{"compound": "HfZrO4", "space_group": "Pc", "system": "Mn on Hf's site, an ordered alloy, in its lowest form at each charge", "method": "r²SCAN", "remark": "not checked against measurements", "acceptor ionization energy (0/-) [eV]": 1.61, "pressure coefficient of the energy separation from the VBM up to the (0/-1) level [meV/GPa]": 8, "∂(E_CBM − ε(0/-1))/∂P [meV/GPa]": 5}
{"compound": "Ta-on-W substitutional defect in suspended monolayer 2H-WSe2 subjected to 2% equibiaxial tension", "method": "HSE06", "remark": "depends on the cell's size; such values missed their lab check", "(+/0) defect level above the top of the valence band [eV]": -0.21, "donor ionization energy (+/0) [eV]": 2.00, "vacuum-referenced (+1/0) charge transition level [eV]": -5.77}
{"compound": "A-type La2O3", "system": "Ge_{La} defect, lowest-energy configuration for each charge state", "method": "DD-r2SCAN", "remark": "not checked against measurements", "(+/-) defect level above the top of the valence band [eV]": 3.97, "pressure coefficient of the energy separation from the VBM up to the (+1/-1) level [meV/GPa]": 15, "∂(E_CBM − ε(+1/-1))/∂P [meV/GPa]": -12}
{"compound": "corundum (Al2O3)", "system": "Ge_{Al} defect, lowest-energy configuration for each charge state", "method": "HSE06", "remark": "not checked against measurements", "(+/-) defect level above the top of the valence band [eV]": 5.64, "pressure coefficient of the energy separation from the VBM up to the (+1/-1) level [meV/GPa]": 34, "∂(E_CBM − ε(+1/-1))/∂P [meV/GPa]": 18}
{"compound": "beta-Si3N4", "space_group": "P63/m", "system": "interstitial N, net spin 1 μB at charge -2 and 0 μB at charge -3, in a metastable form at charge -3", "method": "DD-r2SCAN", "remark": "one charge is never the lowest (negative U)", "(2-/3-) defect level above the top of the valence band [eV]": 4.68, "(2-/3-) defect level below the bottom of the conduction band [eV]": 2.27}
{"compound": "intralayer Co interstitial in free-standing monolayer 1T-SnS2", "method": "rev-vdW-DF2", "remark": "the same atoms are lower as another defect; such values missed their lab check", "acceptor ionization energy (0/-) [eV]": 1.46, "(0/-) defect level below the bottom of the conduction band [eV]": 0.02, "vacuum-referenced (0/-1) charge transition level [eV]": -5.48}
{"compound": "substitutional OH at the S site in a freestanding GaS monolayer", "method": "rev-vdW-DF2", "remark": "such values missed their lab check", "(+/0) defect level above the top of the valence band [eV]": 1.50, "donor ionization energy (+/0) [eV]": 0.92, "vacuum-referenced (+1/0) charge transition level [eV]": -4.94, "acceptor ionization energy (0/-) [eV]": 1.70, "(0/-) defect level below the bottom of the conduction band [eV]": 0.73, "vacuum-referenced (0/-1) charge transition level [eV]": -4.74}
{"compound": "c-In2O3", "system": "H_{i} defect", "method": "HSE06 + a hydrogenic model with r2SCAN's band mass", "remark": "a lower state may be missing; the host's gap may be too narrow", "(+/0) defect level above the top of the valence band [eV]": 2.58, "donor ionization energy (+/0) [eV]": 0.03}
{"compound": "an adatom of Y on free-standing monolayer 2H-MoS2", "method": "r2SCAN+rVV10", "remark": "such values missed their lab check", "(2+/+) defect level above the top of the valence band [eV]": 0.23, "(2+/+) defect level below the bottom of the conduction band [eV]": 1.54, "vacuum-referenced (+2/+1) charge transition level [eV]": -5.93}
{"compound": "ferroelectric LiTaO3", "system": "Ru_{i} defect", "method": "DD-RSH-CAM", "remark": "a lower state may be missing; less sure for a partly filled d or f shell; this method missed its lab check", "(5+/4+) defect level above the top of the valence band [eV]": 2.13, "(5+/4+) defect level below the bottom of the conduction band [eV]": 4.49, "(4+/3+) defect level above the top of the valence band [eV]": 2.99, "(4+/3+) defect level below the bottom of the conduction band [eV]": 3.63, "(3+/2+) defect level above the top of the valence band [eV]": 3.62, "(3+/2+) defect level below the bottom of the conduction band [eV]": 3.01}
{"compound": "zincblende SiGe", "system": "Hg_{Si} defect, atomically ordered alloy, net magnetization 1 μB/cell (q = -1), 0 μB/cell (q = -2)", "method": "HISS", "remark": "this method missed its lab check", "(-/2-) defect level above the top of the valence band [eV]": 0.77, "(-/2-) defect level below the bottom of the conduction band [eV]": 0.58}
{"compound": "V_S in free-standing single-layer GeS, puckered structure", "method": "rev-vdW-DF2", "remark": "its spin or shape changed in this method; such values missed their lab check", "(+/0) defect level above the top of the valence band [eV]": 0.11, "donor ionization energy (+/0) [eV]": 1.54, "vacuum-referenced (+1/0) charge transition level [eV]": -5.04}
{"compound": "monoclinic ZrO2", "space_group": "P21/c", "system": "interstitial H, net spin 1 μB at charge 0 and 0 μB at charge -1, in a metastable form at charge -1", "method": "HISS", "remark": "one charge is never the lowest (negative U); this method missed its lab check", "acceptor ionization energy (0/-) [eV]": 6.06, "(0/-) defect level below the bottom of the conduction band [eV]": 0.08}
{"compound": "zinc-blende InAs", "space_group": "F-43m", "system": "B on As's site", "method": "r2SCAN+rVV10 with HSE06 band edges", "remark": "spin-orbit coupling matters here, and is left out; may be too deep; a charge may not be stable; only probably shallow; this method missed its lab check", "acceptor ionization energy (0/-) [eV]": 0.10, "(0/-) defect level below the bottom of the conduction band [eV]": 0.32}
{"compound": "w-AlN", "system": "O_{i} defect", "method": "r2SCAN with HSE06 band edges", "remark": "a lower state may be missing; the host's gap may be too narrow", "(+/0) defect level above the top of the valence band [eV]": 1.19, "donor ionization energy (+/0) [eV]": 4.41, "(0/2-) defect level above the top of the valence band [eV]": 3.35, "(0/2-) defect level below the bottom of the conduction band [eV]": 2.25}
{"compound": "monoclinic ScAl7N8", "space_group": "Cm, #8", "system": "W_{Al} defect, atomically ordered alloy, substitution at the 2a Wyckoff site, 4 neighbouring N atoms, average site–N distance 1.91 Å", "method": "DD-RSH-CAM", "remark": "spin-orbit coupling matters here, and is left out; less sure for a partly filled d or f shell", "acceptor ionization energy (0/-) [eV]": 5.08, "(0/-) defect level below the bottom of the conduction band [eV]": 0.94, "(-/2-) defect level above the top of the valence band [eV]": 5.45, "(-/2-) defect level below the bottom of the conduction band [eV]": 0.56}